Simulation summary

Ba2NF (P-3m1) was studied in r2SCAN meta-GGA, where its shear modulus G equals 21.5 GPa, its modulus of elasticity in tension equals 56.5 GPa, its Poisson ratio equals 0.31, its density ρ equals 5.75 g/cc, its bulk modulus equals 50.7 GPa and its universal elastic anisotropy index equals 0.73. Zn2MnPd2O8 (C2/m) was studied in r2SCAN meta-GGA, where its shear modulus G equals 31.8 GPa, its modulus of elasticity in tension equals 89.1 GPa, its Poisson ratio equals 0.40, its density ρ equals 6.18 g/cc, its bulk modulus equals 148 GPa and its universal elastic anisotropy index equals 48. O6 Tl6 U1 (R-3, #148) was studied in r2SCAN meta-GGA, where its shear modulus G equals 12.5 GPa, its modulus of elasticity in tension equals 32.4 GPa, its Poisson ratio equals 0.30, its density ρ equals 9.64 g/cc, its bulk modulus equals 27.1 GPa and its universal elastic anisotropy index equals 0.21. Ga4 Mg4 Sr3 (Immm, #71) was studied in r2SCAN meta-GGA, where its shear modulus G equals 25.4 GPa, its modulus of elasticity in tension equals 62.6 GPa, its Poisson ratio equals 0.23, its density ρ equals 3.74 g/cc, its bulk modulus equals 39.0 GPa and its universal elastic anisotropy index equals 0.47. Within r2SCAN meta-GGA, Sc5SbS4 (Immm) is found to have a shear modulus G of 54.1 GPa, a modulus of elasticity in tension of 136 GPa, a Poisson ratio of 0.26, a density ρ of 4.10 g/cc, a bulk modulus of 94.6 GPa and a universal elastic anisotropy index of 1.2. Within r2SCAN meta-GGA, Pt7 Si2 Y1 (I4/mmm, #139) is found to have a shear modulus G of 71.0 GPa, a modulus of elasticity in tension of 191 GPa, a Poisson ratio of 0.35, a density ρ of 15.5 g/cc, a bulk modulus of 208 GPa and a universal elastic anisotropy index of 0.73. Sr2In (P-62m) was studied in r2SCAN meta-GGA, where its shear modulus G equals 12.7 GPa, its modulus of elasticity in tension equals 32.2 GPa, its Poisson ratio equals 0.26, its density ρ equals 3.94 g/cc, its bulk modulus equals 22.6 GPa and its universal elastic anisotropy index equals 0.73. Au1 Pd3 Sr2 (R-3m, #166) was studied in r2SCAN meta-GGA, where its shear modulus G equals 35.3 GPa, its modulus of elasticity in tension equals 93.5 GPa, its Poisson ratio equals 0.33, its density ρ equals 9.19 g/cc, its bulk modulus equals 89.3 GPa and its universal elastic anisotropy index equals 0.32. Within r2SCAN meta-GGA, Cu4 Gd3 Ge4 (Immm, #71) is found to have a shear modulus G of 69.4 GPa, a modulus of elasticity in tension of 170 GPa, a Poisson ratio of 0.23, a density ρ of 8.60 g/cc, a bulk modulus of 103 GPa and a universal elastic anisotropy index of 0.13. Experiment gives Cu4 Gd3 Ge4 (Immm) a density of 8.2 g/cm³ (Gd6Cu8Ge8 type). Within r2SCAN+rVV10, Bi1 Sb3 (R-3m, #166) is found to have a shear modulus G of 22.7 GPa, a modulus of elasticity in tension of 56.6 GPa, a Poisson ratio of 0.25, a density ρ of 7.40 g/cc, a bulk modulus of 33.4 GPa and a universal elastic anisotropy index of 2.8. Within r2SCAN meta-GGA, Gd3 O1 Zn1 (Pm-3m, #221) is found to have a shear modulus G of 48.0 GPa, a modulus of elasticity in tension of 120 GPa, a Poisson ratio of 0.25, a density ρ of 8.43 g/cc, a bulk modulus of 79.5 GPa and a universal elastic anisotropy index of 0.10. Within r2SCAN meta-GGA, Ag2 La1 Sc2 Sn2 (R-3m, #166) is found to have a shear modulus G of 40.3 GPa, a modulus of elasticity in tension of 101 GPa, a Poisson ratio of 0.25, a density ρ of 6.74 g/cc, a bulk modulus of 67.2 GPa and a universal elastic anisotropy index of 0.92. Within r2SCAN+rVV10, C10H6N6O3 (P-1, #2) is found to have a shear modulus G of 5.0 GPa, a modulus of elasticity in tension of 13.3 GPa, a Poisson ratio of 0.34, a density ρ of 1.65 g/cc, a bulk modulus of 12.5 GPa and a universal elastic anisotropy index of 3.2. Ca3 O4 Zn1 (P4/mmm, #123) was studied in r2SCAN meta-GGA, where its shear modulus G equals 79.4 GPa, its modulus of elasticity in tension equals 196 GPa, its Poisson ratio equals 0.23, its density ρ equals 4.04 g/cc, its bulk modulus equals 123 GPa and its universal elastic anisotropy index equals 0.01. Within r2SCAN+U, MgCr2Sb2(PO4)4 (P-1) is found to have a shear modulus G of 28.4 GPa, a modulus of elasticity in tension of 73.1 GPa, a Poisson ratio of 0.29, a density ρ of 3.66 g/cc, a bulk modulus of 52.8 GPa and a universal elastic anisotropy index of 1.3. Within r2SCAN+rVV10, Mg1 Te1 (R-3m, #166) is found to have a shear modulus G of 8.8 GPa, a modulus of elasticity in tension of 23.0 GPa, a Poisson ratio of 0.31, a density ρ of 3.81 g/cc, a bulk modulus of 16.3 GPa and a universal elastic anisotropy index of 3.3. Measurements on Mg1 Te1 (wurtzite, P63mc) find a density of 3.85 g/cm³.